Calculated properties

## KNa₄SnSb₃ [#14]
r2SCAN+rVV10 results
energy separation between the two highest valence bands: 0.00 eV

## Hg₃O₂(SO₄) [#144]
DFT (r2SCAN) results
energy separation between the two highest valence bands: 0.01 eV

## C₁₆H₁₀N₄O₅ [#15]
r2SCAN+rVV10 results
energy separation between the two highest valence bands: 0.06 eV

## C6H16N2S4W [P-1]
r2SCAN+rVV10 results
energy separation between the two highest valence bands: 0.02 eV

## LaAs₂ [#9]
DFT (r2SCAN) results
energy separation between the two highest valence bands: 0.10 eV

## CsRbK₂OCl₂ [#107]
r2SCAN+rVV10 results
energy separation between the two highest valence bands: 0.00 eV

## C₈H₁₉AlCl₂N₂ [#4]
r2SCAN+rVV10 results
energy separation between the two highest valence bands: 0.00 eV

## Mg₂NbNi₃Sb₃ [#9]
DFT (r2SCAN) results
energy separation between the two highest valence bands: 0.00 eV

## GeTa(PO₄)₃ [#161]
DFT (r2SCAN) results
energy separation between the two highest valence bands: 0.07 eV

## InGeSe [#166]
r2SCAN+rVV10 results
energy separation between the two highest valence bands: 0.41 eV

## InAl₂Sb₃ [#9]
r2SCAN+rVV10 results
energy separation between the two highest valence bands: 0.00 eV

## Rb₂B₂S₇ [#15]
r2SCAN+rVV10 results
energy separation between the two highest valence bands: 0.00 eV

## Ag₃Bi₃TiS₈ [#166]
DFT (r2SCAN) results
energy separation between the two highest valence bands: 0.21 eV

## K2HfCl2F4 [C2/m]
DFT (r2SCAN) results
energy separation between the two highest valence bands: 0.00 eV

## MgGa₂Te₄ [#121]
r2SCAN+rVV10 results
energy separation between the two highest valence bands: 0.00 eV

## KBaY(BO3)2 [R3m]
DFT (r2SCAN) results
energy separation between the two highest valence bands: 0.50 eV